reaction Ir(cod)(Cp)* → Ir(cyclo[CCHCHCHCH])(cod)* + H* on Ir(111) precovered with 5.6 CO per nm², 1.61 nm² cell, cod: 1,5-cyclooctadiene | harmonic transition-state theory on r2SCAN+rVV10//rev-vdW-DF2 (remark: the same calculation in rev-vdW-DF2 missed its lab check on clean surfaces' barriers; the barrier may be too low, as DFT didn't follow the whole path; may be too fast, as any rise to the separated fragments isn't counted) | log10 kf(200 °C) in s⁻¹ 13.0 | log10 kf(300 °C) in s⁻¹ 13.1 | log10 kf(400 °C) in s⁻¹ 13.1
bond-breaking step that turns adsorbed CH3C(CH3)NCCHN into adsorbed CH3C(CH2)NCCHN plus hydrogen adatom on Co/Si-terminated CoSi2(110) | harmonic transition-state theory on optB88-vdW//rev-vdW-DF2 (remark: the same calculation in rev-vdW-DF2 missed its lab check on barriers) | log10 kf(200 °C) in s⁻¹ 2.2 | log10 kf(300 °C) in s⁻¹ 3.9 | log10 kf(400 °C) in s⁻¹ 5.1 | log10 of the reverse rate constant in s⁻¹ at 300 °C, per site at unit coverages 7.6
bond-breaking step Rh(CH2CHCH2)3* → Rh(CH2CHCH2)2(CH2CHCH)* + H* on hydrogen-precovered rhodium (211), 11.2 H nm⁻², 1.78 nm² cell | harmonic transition-state theory on optB88-vdW//rev-vdW-DF2 (remark: the same calculation in rev-vdW-DF2 missed its lab check on clean surfaces' barriers; only an estimate, as no saddle converged; may be too fast, as any rise to the separated fragments isn't counted) | log10 kf(200 °C) in s⁻¹ 12.7 | log10 kf(300 °C) in s⁻¹ 12.8 | log10 kf(400 °C) in s⁻¹ 13.0
elementary step CH3CH2OH* ⟶ CH3CH2O* + H* on a Ru(0001) surface precovered with 4-isopropyltoluene at 0.6 nm⁻², 1.59 nm² cell, cymene: p-cymene | harmonic transition-state theory on optB88-vdW//rev-vdW-DF2 (remark: the same calculation in rev-vdW-DF2 missed its lab check on clean surfaces' barriers) | log10 kf(200 °C) in s⁻¹ 9.1 | log10 kf(300 °C) in s⁻¹ 9.8 | log10 kf(400 °C) in s⁻¹ 10.3 | log10 of the reverse rate constant in s⁻¹ at 300 °C, per site at unit coverages 3.5